Calculated properties

- monoclinic BaPdNpTe3 (space group P21/m): r²SCAN+rVV10 Pd quadrupolar coupling constant CQ (absolute value) 134 MHz, highest pure quadrupole resonance frequency of palladium 35.6 MHz
- Hf2Zr8Ti (space group C2/m): DFT (r2SCAN) Ti quadrupolar coupling constant CQ (absolute value) 15.0 MHz, highest pure quadrupole resonance frequency of titanium 3.20 MHz
- tetragonal Sr2MgNi4Ge3 (space group P-4m2): DFT (r2SCAN) Mg quadrupolar coupling constant CQ (absolute value) 3.57 MHz, highest pure quadrupole resonance frequency of magnesium 1.07 MHz
- HfCu2Zn (space group P63/mmc): DFT (r2SCAN) Cu quadrupolar coupling constant CQ (absolute value) 0.977 MHz, highest pure quadrupole resonance frequency of copper 0.489 MHz, Vzz at the Zn nucleus 8.23 ×10²¹ V/m², asymmetry parameter η of the Zn EFG tensor 0.00, Zn quadrupolar coupling constant CQ (absolute value) 24.3 MHz, highest pure quadrupole resonance frequency of zinc 7.28 MHz
- orthorhombic La2MoTe3O12 (space group Pnma): DFT (r2SCAN) Mo quadrupolar coupling constant CQ (absolute value) 1.30 MHz, highest pure quadrupole resonance frequency of molybdenum 0.389 MHz
- LaMgZn2Ga2 (space group P-3m1): DFT (r2SCAN) Mg quadrupolar coupling constant CQ (absolute value) 1.69 MHz, highest pure quadrupole resonance frequency of magnesium 0.506 MHz, Vzz at the Zn nucleus 4.84 ×10²¹ V/m², asymmetry parameter η of the Zn EFG tensor 0.00, Zn quadrupolar coupling constant CQ (absolute value) 14.3 MHz, highest pure quadrupole resonance frequency of zinc 4.28 MHz
- triclinic C10H24CoN2O16S2 (space group P-1): r²SCAN+U+rVV10 Co quadrupolar coupling constant CQ (absolute value) 87.4 MHz, highest pure quadrupole resonance frequency of cobalt 16.7 MHz, Vzz at the S nucleus -0.77 ×10²¹ V/m², asymmetry parameter η of the S EFG tensor 0.84, S quadrupolar coupling constant CQ (absolute value) 1.29 MHz, highest pure quadrupole resonance frequency of sulfur 0.715 MHz
- tetragonal TaNb2Ga2 (space group P4/mbm): DFT (r2SCAN) Nb quadrupolar coupling constant CQ (absolute value) 16.5 MHz, highest pure quadrupole resonance frequency of niobium 2.69 MHz, Vzz at the Ga nucleus -2.75 ×10²¹ V/m², asymmetry parameter η of the Ga EFG tensor 0.23, Ga quadrupolar coupling constant CQ (absolute value) 11.4 MHz, highest pure quadrupole resonance frequency of gallium 5.73 MHz
- tetragonal LaZn3Ga4 (space group P4/mmm): DFT (r2SCAN) Ga quadrupolar coupling constant CQ (absolute value) 19.6 MHz, highest pure quadrupole resonance frequency of gallium 9.82 MHz
- tetragonal LaIn2Ga (space group P4/mmm): DFT (r2SCAN) In quadrupolar coupling constant CQ (absolute value) 202 MHz, highest pure quadrupole resonance frequency of indium 33.5 MHz, Vzz at the Ga nucleus 7.79 ×10²¹ V/m², asymmetry parameter η of the Ga EFG tensor 0.00, Ga quadrupolar coupling constant CQ (absolute value) 32.2 MHz, highest pure quadrupole resonance frequency of gallium 16.1 MHz
- rhombohedral Cs2LiMo3F12 (space group R-3m): r²SCAN+U Li quadrupolar coupling constant CQ (absolute value) 0.026 MHz, highest pure quadrupole resonance frequency of lithium 0.013 MHz, Vzz at the Mo nucleus -11.9 ×10²¹ V/m², asymmetry parameter η of the Mo EFG tensor 0.18, Mo quadrupolar coupling constant CQ (absolute value) 6.34 MHz, highest pure quadrupole resonance frequency of molybdenum 1.89 MHz
- Ba2MgBiAs (space group Cmc21): r²SCAN+rVV10 Bi quadrupolar coupling constant CQ (absolute value) 383 MHz, highest pure quadrupole resonance frequency of bismuth 62.2 MHz, Vzz at the As nucleus -7.61 ×10²¹ V/m², asymmetry parameter η of the As EFG tensor 0.69, As quadrupolar coupling constant CQ (absolute value) 57.3 MHz, highest pure quadrupole resonance frequency of arsenic 30.8 MHz
- monoclinic Ba2GaSbO (space group P21/m): r²SCAN+rVV10 Sb quadrupolar coupling constant CQ (absolute value) 224 MHz, highest pure quadrupole resonance frequency of antimony 65.7 MHz, Vzz at the O nucleus 5.30 ×10²¹ V/m², asymmetry parameter η of the O EFG tensor 0.22, O quadrupolar coupling constant CQ (absolute value) 3.28 MHz, highest pure quadrupole resonance frequency of oxygen 0.976 MHz
- monoclinic KLiCdO2 (space group C2/m): DFT (r2SCAN) Li quadrupolar coupling constant CQ (absolute value) 0.078 MHz, highest pure quadrupole resonance frequency of lithium 0.041 MHz, Vzz at the Cd nucleus 17.0 ×10²¹ V/m², asymmetry parameter η of the Cd EFG tensor 0.20
- CsErTa6Br18 (space group P-31c): r²SCAN+rVV10 Ta quadrupolar coupling constant CQ (absolute value) 375 MHz, highest pure quadrupole resonance frequency of tantalum 79.9 MHz
- monoclinic Ga2Ge2O7 (space group C2/m): DFT (r2SCAN) Ge quadrupolar coupling constant CQ (absolute value) 17.4 MHz, highest pure quadrupole resonance frequency of germanium 2.85 MHz
- MoNi2Rh (space group Pmmn): DFT (r2SCAN) Ni quadrupolar coupling constant CQ (absolute value) 5.22 MHz, highest pure quadrupole resonance frequency of nickel 2.72 MHz, Vzz at the Rh nucleus 6.45 ×10²¹ V/m², asymmetry parameter η of the Rh EFG tensor 0.66
- hexagonal Bi2Cu2Al2S3Cl8 (space group P63/m): r²SCAN+rVV10 Al quadrupolar coupling constant CQ (absolute value) 5.13 MHz, highest pure quadrupole resonance frequency of aluminum 1.54 MHz, Vzz at the S nucleus -6.56 ×10²¹ V/m², asymmetry parameter η of the S EFG tensor 0.34, S quadrupolar coupling constant CQ (absolute value) 11.0 MHz, highest pure quadrupole resonance frequency of sulfur 5.61 MHz
- hexagonal SrScZn4 (space group P6/mmm): DFT (r2SCAN) Sc quadrupolar coupling constant CQ (absolute value) 5.11 MHz, highest pure quadrupole resonance frequency of scandium 1.10 MHz, Vzz at the Zn nucleus 6.25 ×10²¹ V/m², asymmetry parameter η of the Zn EFG tensor 0.00, Zn quadrupolar coupling constant CQ (absolute value) 18.4 MHz, highest pure quadrupole resonance frequency of zinc 5.53 MHz
- MnVI4 (space group P2/m): r²SCAN+U+rVV10 V quadrupolar coupling constant CQ (absolute value) 0.247 MHz, highest pure quadrupole resonance frequency of vanadium 0.048 MHz
- orthorhombic CaPdIn2 (space group Cmcm): DFT (r2SCAN) In quadrupolar coupling constant CQ (absolute value) 145 MHz, highest pure quadrupole resonance frequency of indium 23.9 MHz
- hexagonal Mg2Ni3Ir (space group P63/mmc): DFT (r2SCAN) Ni quadrupolar coupling constant CQ (absolute value) 4.01 MHz, highest pure quadrupole resonance frequency of nickel 2.01 MHz
- tetragonal PrNi2Ge2 (space group I4/mmm): DFT (r2SCAN) Ge quadrupolar coupling constant CQ (absolute value) 44.0 MHz, highest pure quadrupole resonance frequency of germanium 7.33 MHz
- tetragonal EuRu2GeAs (space group I4mm): DFT (r2SCAN) Ru quadrupolar coupling constant CQ (absolute value) 33.8 MHz, highest pure quadrupole resonance frequency of ruthenium 9.96 MHz, Vzz at the Ge nucleus 10.5 ×10²¹ V/m², asymmetry parameter η of the Ge EFG tensor 0.00, Ge quadrupolar coupling constant CQ (absolute value) 49.8 MHz, highest pure quadrupole resonance frequency of germanium 8.29 MHz